First-principles data

SrHOI (space group No. 186) was studied in LDA, where its electron effective mass equals 0.31 m_0.

Y<sub>3</sub>SeS<sub>2</sub>F<sub>3</sub> (space group No. 155) was studied in r2SCAN, where its electron effective mass equals 0.36 m_0.